Relaxed structures from a DFT study of interstitial H near the interface of Al2SiO5 on GaN(0001)

They can include metastable forms and reference structures, such as a clean host or a free molecule. Learned potentials proposed many of the starting structures, and made any amorphous part.

A periodic cell (Al30Ga75H5N75O76Si15, charge -1), relaxed in r2SCAN:
276
Lattice="11.4785 0 0 -0.4415 11.47 0 0.5053 -0.5656 23.5528" pbc="T T T"
N 3.59 0.92 0.011
N 0.464 1.661 0.046
N 7.235 8.604 0.047
N 0.992 10.128 0.023
N 2.694 3.962 0.074
N 8.07 5.551 0.075
N 10.274 7.843 0.051
N 9.377 10.866 0.066
Ga 8.46 0.719 0.51
Ga 5.388 1.493 0.488
Ga 10.681 3.004 0.64
Ga 7.567 3.732 0.555
Ga 4.501 4.513 0.59
Ga 1.415 5.286 0.637
Ga 9.873 6.003 0.612
Ga 6.692 6.824 0.636
Ga 3.636 7.532 0.553
Ga 0.581 8.319 0.643
Ga 5.842 9.828 0.576
Ga 2.817 10.55 0.583
Ga 2.244 2.188 0.678
Ga 8.935 9.081 0.731
Ga -0.335 11.374 0.706
N 8.48 0.681 2.485
N 5.416 1.445 2.452
N 7.594 3.74 2.515
N 3.613 7.56 2.54
N 5.841 9.877 2.535
N 2.758 10.61 2.53
N 2.293 2.182 2.59
N 10.675 2.988 2.569
N 4.501 4.492 2.556
N 1.428 5.278 2.583
N 9.82 6.035 2.565
N 6.718 6.809 2.588
N 0.558 8.304 2.563
N 8.947 9.1 2.644
N -0.342 11.371 2.612
Ga 6.722 0.184 3.176
Ga 3.66 0.92 3.17
Ga 0.518 1.704 3.224
Ga 8.908 2.465 3.178
Ga 5.83 3.224 3.167
Ga 2.744 3.97 3.224
Ga 11.138 4.763 3.219
Ga 8.043 5.524 3.189
Ga 4.938 6.283 3.187
Ga 1.881 7.048 3.24
Ga 10.273 7.811 3.236
Ga 7.155 8.595 3.22
Ga 4.066 9.346 3.207
Ga 1.002 10.091 3.21
Ga 9.372 10.897 3.253
N 6.749 0.175 5.136
N 3.712 0.941 5.084
N 0.477 1.747 5.128
N 8.906 2.467 5.133
N 5.838 3.24 5.123
N 8.042 5.526 5.146
N 4.938 6.286 5.142
N 0.973 10.028 5.116
N 2.732 3.935 5.177
N 11.134 4.771 5.163
N 1.872 7.028 5.183
N 10.254 7.817 5.18
N 7.156 8.598 5.169
N 4.046 9.37 5.164
N 9.413 10.897 5.194
Ga 8.514 0.678 5.799
Ga 5.415 1.454 5.764
Ga 10.671 2.987 5.777
Ga 7.591 3.739 5.771
Ga 4.489 4.493 5.776
Ga 1.439 5.236 5.801
Ga 9.81 6.037 5.785
Ga 6.702 6.801 5.772
Ga 3.635 7.581 5.801
Ga 0.552 8.309 5.816
Ga 8.937 9.116 5.802
Ga 5.81 9.869 5.794
Ga 0.221 -0.063 5.868
Ga 2.282 2.078 5.851
Ga 2.67 10.693 5.855
H 1.873 0.422 6.495
N 5.374 1.456 7.724
N 10.697 2.971 7.739
N 7.599 3.729 7.729
N 4.507 4.511 7.733
N 9.831 6.035 7.732
N 6.705 6.793 7.726
N 8.489 0.683 7.755
N 1.433 5.281 7.755
N 3.648 7.552 7.753
N 0.568 8.357 7.782
N 8.928 9.084 7.761
N 5.833 9.861 7.753
N 11.524 -0.112 7.864
N 2.314 2.248 7.854
N 2.782 10.575 7.851
Ga 6.707 0.194 8.343
Ga 8.051 5.53 8.312
Ga 3.626 0.914 8.418
Ga 0.529 1.686 8.404
Ga 8.938 2.467 8.373
Ga 5.816 3.239 8.36
Ga 2.757 4.024 8.415
Ga 11.154 4.752 8.36
Ga 4.947 6.274 8.401
Ga 1.888 7.062 8.393
Ga 10.278 7.825 8.37
Ga 7.157 8.575 8.364
Ga 4.086 9.307 8.45
Ga 0.994 10.143 8.48
Ga 9.329 10.856 8.451
N 8.073 5.546 10.243
N 6.706 0.224 10.273
N 8.945 2.486 10.342
N 5.812 3.261 10.315
N 11.167 4.752 10.32
N 1.899 7.055 10.336
N 10.31 7.813 10.316
N 7.143 8.564 10.31
N 3.637 0.911 10.402
N 0.498 1.691 10.383
N 2.743 4.016 10.392
N 4.94 6.254 10.367
N 4.08 9.284 10.41
N 9.294 10.845 10.446
N 0.979 10.166 10.516
Ga 7.595 3.79 10.849
Ga 5.399 1.462 10.941
Ga 2.287 2.207 10.888
Ga 9.831 6.038 10.855
Ga 6.715 6.776 10.893
Ga 5.848 9.88 10.905
Ga 8.43 0.711 10.972
Ga 10.695 3.003 10.983
Ga 1.432 5.302 10.969
Ga 0.586 8.321 10.957
Ga 8.904 9.005 11.028
Ga 11.482 -0.069 11.056
Ga 4.503 4.506 11.053
Ga 3.645 7.516 11.127
Ga 2.82 10.585 11.122
H 8.984 8.596 12.502
O 6.011 10.36 12.614
O 7.566 3.837 12.703
O 9.788 5.679 12.71
O 6.831 6.409 12.686
O 8.342 1.097 12.844
O 5.45 1.819 12.806
O 2.232 2.1 12.76
O 0.973 8.172 12.777
O 11.085 0.375 12.921
O 11.091 3.16 12.9
O 4.167 4.166 12.93
O 1.182 5.457 12.876
O 3.575 7.07 12.911
O 3.308 10.436 12.898
Al 7.103 2.27 13.411
Al 0.613 1.783 13.518
Al 11.136 4.836 13.491
Al 8.184 5.434 13.504
Al 3.863 2.249 13.608
Al 2.144 6.669 13.794
Al 9.503 0.197 13.889
O 8.139 10.105 14.013
Si 6.452 10.091 14.101
Si 0.554 8.828 14.197
Al 6.347 7.051 14.288
Si 2.872 10.803 14.386
Si 4.273 4.775 14.457
O 10.494 8.894 14.479
O 1.33 10.217 14.451
O 8.124 7.043 14.624
O 5.943 8.661 14.632
O 3.46 0.902 14.658
Al 8.832 8.642 14.842
O 8.735 4.487 14.886
O 5.552 5.612 14.865
O 7.096 2.412 15.082
O 4.082 3.26 15.147
O 2.942 5.52 15.111
O 1.153 7.55 15.103
O 6.473 -0.271 15.168
O 0.782 1.729 15.195
O 11.185 5.249 15.271
O 9.719 0.76 15.475
O 3.548 10.282 15.852
Si 9.752 4.759 16.031
Al 0.091 6.755 16.443
O 8.623 9.248 16.415
Al 1.052 0.82 16.573
Si 6.657 2.445 16.576
Al 5.606 -0.366 16.654
O 5.291 1.527 16.843
Al 3.611 2.406 16.75
O 10.097 3.366 16.849
O 0.752 10.575 16.881
Al 9.479 1.383 17.016
O 1.769 3.516 16.964
Al 2.775 5.052 16.97
O 9.69 6.114 16.963
O 6.596 3.898 17.221
O 2.676 0.98 17.309
O 1.456 6.183 17.43
O 11.148 8.148 17.415
Al 2.65 10.642 17.401
O 7.756 1.604 17.521
Al 11.709 3.243 17.693
O 3.884 6.615 17.692
O 6.706 6.786 17.728
O 3.997 3.889 17.758
Si 8.139 9.708 17.828
O 6.525 10.135 17.757
O 11.304 1.393 17.881
Si 0.381 9.424 17.98
O 9.354 -0.272 18.236
Al 8.425 6.736 18.232
O 2.017 9.059 18.203
O 4.205 10.814 18.222
Si 5.317 6.901 18.52
Al 2.407 7.328 18.457
Al 5.553 4.083 18.598
O 8.437 8.449 18.816
O 11.307 4.106 19.146
Al 5.439 10.066 19.22
O 11.227 10.199 19.212
Al 10.738 0.157 19.253
O 8.815 5.304 19.27
O 4.963 8.308 19.267
Al 7.535 1.725 19.383
O 9.162 2.536 19.41
O 5.379 5.588 19.547
O 6.195 2.814 19.632
Si 9.752 4.08 19.651
O 7.087 0.077 19.966
O 2.061 6.957 20.058
O 10.675 0.9 20.903
O 5.349 10.019 21.081
O 1.738 -0.38 21.284
O 7.668 1.98 21.33
O 1.414 2.562 21.292
O 10.114 3.796 21.278
O 2.323 4.721 21.296
O 9.378 7.303 21.286
O 6.354 7.493 21.341
O 2.929 9.043 21.347
O 8.04 9.848 21.332
O 4.607 2.614 21.403
O 0.232 8.635 21.436
Si 6.239 2.935 21.515
O 6.699 4.477 21.489
Al 5.672 5.873 21.514
O 0.253 6.01 21.452
Si 2.43 6.346 21.497
O 4.057 6.676 21.493
Al 4.607 8.434 21.535
Si 6.755 10.795 21.48
Al 9.432 2.132 21.553
Al 0.455 4.229 21.567
Al 7.927 8.135 21.704
Al 0.83 0.985 21.75
Al 3.046 3.202 21.786
Si 10.863 7.308 21.849
Si 1.517 9.584 21.805
H 4.048 0.354 22.543
H 8.533 5 22.608
H 9.875 10.221 22.601
N 7.181 -0.346 23.247
N 9.459 1.927 23.433
N 6.312 2.693 23.407
N 2.315 6.513 23.359
N 11.69 4.168 23.502
N 5.472 5.713 23.529
N 4.629 8.73 23.487

A periodic cell (Al30Ga75H5N75O76Si15, charge +1), relaxed in r2SCAN:
276
Lattice="11.4785 0 0 -0.4415 11.47 0 0.5053 -0.5656 23.5528" pbc="T T T"
N 3.585 0.909 0.028
N 7.231 8.596 0.036
N 0.991 10.122 0.036
N 0.467 1.651 0.059
N 2.694 3.947 0.073
N 8.065 5.539 0.067
N 10.277 7.833 0.055
N 9.38 10.863 0.073
Ga 8.455 0.712 0.497
Ga 5.38 1.483 0.492
Ga 7.564 3.721 0.543
Ga 3.637 7.522 0.518
Ga 10.684 2.992 0.639
Ga 4.503 4.504 0.568
Ga 1.41 5.274 0.603
Ga 9.871 5.983 0.58
Ga 6.692 6.816 0.612
Ga 0.581 8.316 0.642
Ga 5.843 9.822 0.555
Ga 2.815 10.54 0.581
Ga 2.242 2.179 0.68
Ga 8.93 9.072 0.704
Ga -0.333 11.367 0.711
N 8.468 0.672 2.483
N 5.391 1.43 2.48
N 7.592 3.724 2.512
N 4.507 4.484 2.545
N 9.818 6.012 2.544
N 3.622 7.549 2.519
N 5.839 9.868 2.527
N 2.29 2.172 2.611
N 10.687 2.961 2.591
N 1.423 5.265 2.559
N 6.721 6.798 2.574
N 0.557 8.31 2.585
N 8.936 9.093 2.624
N 2.751 10.601 2.554
N -0.347 11.362 2.635
Ga 6.712 0.173 3.163
Ga 3.641 0.907 3.189
Ga 0.527 1.685 3.243
Ga 8.906 2.454 3.163
Ga 5.828 3.215 3.152
Ga 2.75 3.977 3.178
Ga 11.139 4.751 3.194
Ga 8.04 5.509 3.164
Ga 4.946 6.273 3.156
Ga 1.895 7.027 3.184
Ga 10.249 7.791 3.18
Ga 7.148 8.581 3.192
Ga 4.074 9.325 3.167
Ga 1 10.097 3.219
Ga 9.348 10.885 3.216
N 6.719 0.169 5.133
N 8.919 2.45 5.127
N 5.829 3.216 5.117
N 2.747 3.962 5.144
N 11.141 4.745 5.147
N 8.038 5.508 5.129
N 4.946 6.277 5.124
N 1.889 7.01 5.129
N 10.225 7.798 5.129
N 4.06 9.34 5.147
N 3.625 0.906 5.162
N 0.537 1.674 5.202
N 7.148 8.586 5.152
N 0.975 10.074 5.193
N 9.369 10.88 5.174
Ga 0.528 8.245 5.66
Ga 11.577 -0.113 5.823
Ga 8.482 0.68 5.788
Ga 5.392 1.443 5.763
Ga 2.312 2.192 5.804
Ga 10.68 2.965 5.769
Ga 7.592 3.724 5.755
Ga 4.51 4.497 5.759
Ga 1.435 5.235 5.773
Ga 9.803 6.011 5.755
Ga 6.706 6.789 5.753
Ga 3.643 7.55 5.777
Ga 8.916 9.091 5.773
Ga 5.821 9.857 5.782
Ga 2.739 10.599 5.809
N 0.554 8.14 7.637
H 1.02 9.043 7.646
N 8.502 0.688 7.745
N 5.399 1.47 7.719
N 10.675 2.999 7.727
N 7.602 3.737 7.714
N 4.504 4.51 7.72
N 1.441 5.228 7.728
N 9.829 6.047 7.705
N 6.707 6.8 7.71
N 3.645 7.562 7.734
N 8.931 9.11 7.737
N 5.811 9.87 7.744
N 11.56 -0.064 7.817
N 2.307 2.191 7.788
N 2.734 10.621 7.812
Ga 6.722 0.195 8.343
Ga 8.051 5.536 8.301
Ga 10.235 7.828 8.349
Ga 3.689 0.963 8.418
Ga 0.498 1.774 8.399
Ga 8.924 2.478 8.377
Ga 5.831 3.261 8.361
Ga 2.766 3.991 8.398
Ga 11.146 4.773 8.353
Ga 4.955 6.278 8.395
Ga 1.934 6.968 8.386
Ga 7.149 8.582 8.353
Ga 4.069 9.316 8.447
Ga 9.336 10.873 8.447
Ga 1.074 10.601 8.734
N 8.079 5.562 10.228
N 6.709 0.236 10.264
N 8.948 2.499 10.339
N 5.816 3.278 10.309
N 11.169 4.771 10.304
N 1.896 7.065 10.308
N 10.316 7.839 10.275
N 7.149 8.576 10.293
N 3.641 0.922 10.394
N 0.498 1.708 10.367
N 2.743 4.016 10.368
N 4.939 6.267 10.356
N 4.071 9.306 10.396
N 9.306 10.868 10.425
N 0.988 10.233 10.589
Ga 5.415 1.483 10.946
Ga 2.286 2.221 10.906
Ga 7.6 3.811 10.856
Ga 9.834 6.059 10.851
Ga 6.719 6.787 10.89
Ga 0.584 8.332 10.932
Ga 5.858 9.889 10.899
Ga 8.427 0.727 10.98
Ga 10.691 3.031 10.993
Ga 1.431 5.31 10.975
Ga 8.908 9.024 11.015
Ga 11.443 -0.017 11.128
Ga 4.504 4.518 11.059
Ga 3.642 7.525 11.12
Ga 2.871 10.608 11.195
H 9.031 8.639 12.486
O 6.044 10.375 12.598
O 7.571 3.849 12.702
O 9.793 5.702 12.693
O 6.842 6.422 12.675
O 0.943 8.219 12.728
O 8.349 1.105 12.843
O 5.456 1.826 12.802
O 2.231 2.097 12.761
O 11.079 0.403 12.947
O 11.103 3.181 12.89
O 4.162 4.169 12.924
O 1.181 5.471 12.868
O 3.562 7.077 12.89
O 3.359 10.406 12.934
Al 7.111 2.282 13.417
Al 0.615 1.811 13.549
Al 11.128 4.857 13.505
Al 8.196 5.447 13.511
Al 3.868 2.241 13.619
Al 2.174 6.638 13.819
Al 9.488 0.204 13.92
O 8.144 10.103 14.02
Si 6.453 10.093 14.096
Si 0.554 8.832 14.173
Al 6.353 7.056 14.284
O 1.336 10.217 14.437
Si 2.88 10.793 14.413
Si 4.293 4.762 14.463
O 10.497 8.887 14.476
O 3.457 0.894 14.65
O 8.127 7.046 14.621
O 5.929 8.663 14.605
O 5.577 5.601 14.846
O 8.801 4.483 14.86
Al 8.841 8.643 14.863
O 7.113 2.426 15.084
O 4.097 3.251 15.146
O 2.965 5.515 15.113
O 1.168 7.552 15.063
O 6.47 -0.268 15.158
O 0.796 1.764 15.217
O 11.21 5.269 15.276
O 9.729 0.784 15.489
O 3.556 10.284 15.869
Si 9.777 4.772 16.042
Al 0.107 6.777 16.431
O 8.628 9.253 16.428
Al 1.072 0.855 16.598
Si 6.68 2.453 16.581
Al 5.624 -0.361 16.663
O 5.313 1.536 16.843
Al 3.643 2.418 16.774
O 10.119 3.397 16.885
O 0.771 10.606 16.882
Al 9.499 1.387 17.042
O 1.776 3.538 17.005
Al 2.788 5.066 16.993
O 9.693 6.134 16.958
O 6.626 3.908 17.224
O 2.699 1.003 17.321
O 1.467 6.209 17.421
O 11.16 8.178 17.38
Al 2.662 10.661 17.417
O 7.772 1.608 17.525
Al 0.244 3.265 17.743
O 3.892 6.624 17.697
O 6.709 6.8 17.728
O 4.026 3.906 17.754
Si 8.145 9.715 17.842
O 6.53 10.14 17.759
O 11.314 1.409 17.904
Si 0.392 9.444 17.969
O 9.364 -0.265 18.245
Al 8.429 6.746 18.231
O 2.025 9.077 18.204
O 4.218 10.831 18.231
Si 5.322 6.912 18.525
Al 2.416 7.349 18.455
Al 5.581 4.094 18.599
O 8.44 8.456 18.831
O 11.321 4.105 19.218
Al 5.444 10.076 19.226
O 11.238 10.201 19.212
Al 10.748 0.156 19.266
O 8.817 5.309 19.266
O 4.96 8.315 19.283
Al 7.54 1.718 19.384
O 9.164 2.536 19.427
O 6.202 2.813 19.633
O 5.392 5.596 19.55
Si 9.74 4.085 19.672
O 7.091 0.07 19.964
O 2.063 6.959 20.051
O 10.675 0.897 20.917
O 5.349 10.022 21.09
O 1.741 -0.382 21.299
O 7.664 1.962 21.339
O 1.415 2.55 21.29
O 10.087 3.806 21.301
O 2.327 4.712 21.291
O 9.384 7.29 21.291
O 6.352 7.489 21.339
O 8.044 9.852 21.346
O 4.608 2.592 21.407
O 0.229 8.637 21.446
O 2.928 9.038 21.357
Si 6.237 2.921 21.505
Al 0.451 4.216 21.522
O 6.694 4.464 21.496
Al 5.67 5.865 21.496
O 0.276 6.011 21.462
Si 2.419 6.339 21.487
O 4.05 6.67 21.499
Al 4.607 8.429 21.514
Si 6.756 10.797 21.481
Al 9.43 2.129 21.553
Al 7.928 8.132 21.684
Al 0.83 0.98 21.757
Al 3.047 3.188 21.776
Si 10.87 7.303 21.847
Si 1.517 9.581 21.809
H 4.042 0.344 22.559
H 8.523 4.98 22.599
H 9.889 10.226 22.606
N 7.177 -0.352 23.258
N 9.461 1.919 23.441
N 6.31 2.677 23.414
N 2.311 6.506 23.363
N 11.688 4.149 23.487
N 5.473 5.703 23.522
N 4.627 8.726 23.488

A periodic cell (Al30Ga75H5N75O76Si15, charge -1), relaxed in r2SCAN:
276
Lattice="11.4785 0 0 -0.4415 11.47 0 0.5053 -0.5656 23.5528" pbc="T T T"
N 3.588 0.903 0.016
N 0.47 1.645 0.049
N 10.277 7.826 0.038
N 7.231 8.59 0.022
N 0.993 10.117 0.021
N 2.696 3.941 0.058
N 8.065 5.53 0.052
N 9.383 10.86 0.06
Ga 8.458 0.702 0.511
Ga 5.382 1.478 0.494
Ga 3.641 7.518 0.516
Ga 10.692 2.986 0.647
Ga 7.564 3.716 0.552
Ga 4.505 4.499 0.565
Ga 1.407 5.265 0.595
Ga 9.871 5.973 0.572
Ga 6.694 6.809 0.611
Ga 0.581 8.311 0.636
Ga 5.842 9.814 0.558
Ga 2.815 10.534 0.584
Ga 2.246 2.173 0.678
Ga 8.93 9.069 0.697
Ga -0.329 11.36 0.712
N 8.471 0.663 2.483
N 5.394 1.422 2.47
N 7.592 3.713 2.509
N 4.509 4.477 2.532
N 1.422 5.252 2.538
N 9.818 5.996 2.523
N 3.629 7.543 2.498
N 5.84 9.862 2.519
N 2.751 10.593 2.542
N 2.292 2.164 2.598
N 10.691 2.952 2.586
N 6.723 6.791 2.563
N 0.558 8.301 2.566
N 8.934 9.089 2.605
N -0.343 11.353 2.625
Ga 6.713 0.165 3.175
Ga 3.641 0.898 3.198
Ga 8.91 2.444 3.177
Ga 5.827 3.205 3.161
Ga 2.75 3.968 3.185
Ga 11.141 4.743 3.203
Ga 8.041 5.5 3.17
Ga 4.947 6.266 3.162
Ga 1.9 7.015 3.171
Ga 10.243 7.779 3.168
Ga 7.15 8.576 3.2
Ga 4.073 9.319 3.178
Ga 1.001 10.087 3.237
Ga 9.356 10.874 3.23
Ga 0.532 1.673 3.256
N 6.722 0.16 5.133
N 3.626 0.898 5.149
N 8.924 2.437 5.129
N 5.829 3.204 5.114
N 2.749 3.952 5.137
N 11.142 4.734 5.144
N 8.035 5.492 5.12
N 4.949 6.268 5.117
N 1.907 6.99 5.088
N 10.206 7.781 5.087
N 7.147 8.579 5.148
N 4.06 9.333 5.138
N 0.544 1.663 5.195
N 0.978 10.06 5.191
N 9.378 10.868 5.172
Ga 0.528 8.22 5.651
Ga 8.491 0.662 5.807
Ga 5.386 1.43 5.783
Ga 2.316 2.18 5.822
Ga 10.69 2.95 5.791
Ga 7.593 3.709 5.764
Ga 4.509 4.489 5.767
Ga 1.438 5.233 5.787
Ga 9.803 6.005 5.768
Ga 6.708 6.779 5.758
Ga 3.637 7.546 5.779
Ga 8.925 9.077 5.781
Ga 5.816 9.847 5.799
Ga 11.59 -0.124 5.878
Ga 2.738 10.592 5.859
N 0.434 7.798 7.482
N 5.405 1.47 7.726
N 10.682 2.98 7.736
N 7.592 3.705 7.715
N 4.509 4.505 7.72
N 1.455 5.166 7.73
N 9.76 5.966 7.706
N 6.698 6.79 7.707
N 3.629 7.558 7.728
N 8.94 9.086 7.735
N 11.577 -0.044 7.828
N 8.507 0.662 7.755
N 2.319 2.179 7.791
N 5.812 9.855 7.751
N 2.782 10.663 7.803
H 0.674 8.72 7.936
Ga 6.721 0.186 8.346
Ga 11.141 4.754 8.347
Ga 8.016 5.5 8.312
Ga 10.207 7.743 8.349
Ga 7.155 8.578 8.349
Ga 3.674 0.933 8.433
Ga 0.519 1.726 8.416
Ga 8.935 2.456 8.38
Ga 5.827 3.245 8.364
Ga 2.772 3.959 8.403
Ga 4.94 6.284 8.389
Ga 1.907 6.942 8.371
Ga 4.027 9.335 8.451
Ga 9.394 10.857 8.454
Ga 1.034 10.258 8.767
N 8.075 5.564 10.241
N 6.713 0.245 10.272
N 8.945 2.504 10.348
N 5.824 3.291 10.315
N 11.163 4.784 10.306
N 4.945 6.277 10.349
N 1.904 7.06 10.301
N 10.318 7.838 10.286
N 7.158 8.581 10.286
N 3.663 0.952 10.413
N 0.493 1.742 10.387
N 2.747 4.013 10.373
N 4.064 9.331 10.416
N 9.327 10.883 10.447
Ga 0.631 8.44 10.846
N 1.03 10.362 10.848
Ga 5.419 1.499 10.944
Ga 2.286 2.216 10.914
Ga 7.604 3.816 10.858
Ga 9.839 6.076 10.855
Ga 6.722 6.799 10.884
Ga 5.856 9.892 10.883
Ga 8.436 0.723 10.983
Ga 10.691 3.045 10.986
Ga 4.5 4.529 11.042
Ga 1.432 5.318 10.956
Ga 8.924 9.035 11.01
Ga 3.64 7.54 11.099
Ga 11.467 0.015 11.176
Ga 2.878 10.658 11.26
H 8.987 8.662 12.494
O 6.128 10.336 12.584
O 7.565 3.872 12.71
O 9.791 5.715 12.708
O 6.845 6.451 12.68
O 0.985 8.156 12.731
O 5.445 1.844 12.814
O 2.227 2.131 12.786
O 8.325 1.127 12.855
O 11.089 3.207 12.906
O 4.173 4.196 12.918
O 1.2 5.461 12.864
O 3.593 7.092 12.883
O 11.037 0.464 12.998
O 3.49 10.493 12.992
Al 7.095 2.306 13.413
Al 11.144 4.881 13.486
Al 8.191 5.469 13.508
Al 0.604 1.843 13.558
Al 3.861 2.278 13.622
Al 2.146 6.71 13.748
Al 9.473 0.26 13.944
Si 0.581 8.85 14.14
Si 6.464 10.111 14.103
O 8.155 10.148 14.073
Al 6.358 7.092 14.281
Si 4.282 4.816 14.442
O 1.38 10.229 14.403
Si 2.91 10.844 14.43
O 10.524 8.928 14.457
O 8.136 7.086 14.623
O 5.938 8.693 14.647
O 3.439 0.953 14.708
O 8.746 4.522 14.893
O 5.567 5.646 14.851
Al 8.868 8.677 14.854
O 6.452 -0.24 15.149
O 7.098 2.446 15.083
O 4.094 3.303 15.143
O 2.953 5.559 15.095
O 1.174 7.583 15.075
O 0.779 1.787 15.234
O 11.193 5.294 15.267
O 9.704 0.824 15.525
O 3.562 10.324 15.896
Si 9.764 4.804 16.035
Al 0.122 6.798 16.413
O 8.678 9.255 16.445
Al 1.058 0.849 16.591
Si 6.655 2.466 16.574
Al 5.62 -0.34 16.66
Al 3.61 2.429 16.736
O 5.287 1.553 16.837
O 10.117 3.423 16.874
O 0.774 10.601 16.863
O 1.781 3.556 16.966
Al 2.795 5.085 16.951
O 9.696 6.155 16.965
Al 9.482 1.454 17.064
O 6.613 3.916 17.229
O 2.674 1.018 17.348
O 1.471 6.215 17.413
O 11.174 8.174 17.404
Al 2.666 10.687 17.436
O 7.736 1.604 17.517
Al 0.255 3.276 17.707
O 4.008 3.911 17.748
O 3.896 6.639 17.688
O 6.717 6.805 17.734
Si 8.157 9.726 17.842
O 6.538 10.144 17.753
O 11.315 1.424 17.9
Si 0.398 9.454 17.965
Al 8.437 6.754 18.231
O 2.032 9.093 18.213
O 4.227 10.853 18.247
O 9.35 -0.25 18.268
Al 2.415 7.354 18.447
Si 5.325 6.914 18.519
Al 5.558 4.089 18.595
O 8.437 8.464 18.838
O 11.333 4.1 19.195
Al 5.455 10.079 19.221
O 11.244 10.228 19.198
Al 10.746 0.179 19.255
O 9.175 2.531 19.344
O 8.829 5.305 19.259
O 4.965 8.32 19.275
Al 7.543 1.722 19.373
O 5.385 5.595 19.542
O 6.203 2.814 19.629
Si 9.749 4.069 19.639
O 7.089 0.08 19.973
O 2.063 6.956 20.044
O 10.676 0.903 20.915
O 5.354 10.018 21.084
O 1.74 -0.388 21.286
O 7.692 1.989 21.313
O 1.422 2.543 21.274
O 10.089 3.779 21.269
O 2.329 4.708 21.274
O 9.384 7.294 21.274
O 6.354 7.487 21.324
O 2.931 9.04 21.34
O 8.045 9.849 21.337
O 4.614 2.602 21.394
O 0.261 5.998 21.438
O 0.234 8.628 21.428
Si 6.245 2.927 21.496
Al 0.452 4.208 21.507
O 6.701 4.47 21.481
Al 5.672 5.865 21.493
Si 2.426 6.335 21.478
O 4.054 6.67 21.484
Al 4.608 8.429 21.51
Si 6.759 10.792 21.482
Al 9.442 2.119 21.583
Al 7.928 8.129 21.677
Al 0.836 0.976 21.752
Al 3.05 3.187 21.768
Si 10.869 7.296 21.834
Si 1.519 9.575 21.8
H 4.048 0.336 22.548
H 8.513 4.968 22.586
H 9.889 10.229 22.593
N 7.182 -0.352 23.25
N 2.311 6.5 23.344
N 6.315 2.672 23.396
N 9.464 1.911 23.451
N 11.687 4.138 23.465
N 5.474 5.698 23.505
N 4.628 8.723 23.474
